{"formula": "trigonal MnMgTe2", "sg": "#164", "xc": "r2SCAN+rVV10", "E_f [eV/atom]": -0.8}
{"formula": "CsSb2Se4", "sg": "P-1", "xc": "r2SCAN+rVV10", "shear modulus of elasticity [GPa]": 12, "Young's modulus [GPa]": 31}
{"formula": "tetragonal Pd4BaLi8", "sg": "#139", "xc": "r²SCAN", "E_f [eV/atom]": -0.3}
{"formula": "rutile SnO2", "sg": "P42/mnm", "xc": "HSE", "remark": "or more", "smallest HSE06-calculated vertical energy difference between the electron band and the next band near the CB edge [eV]": 3, "minimum vertical separation between the two lowest conduction bands near the CBM (HSE06, up to 5 eV) [eV]": 5.00}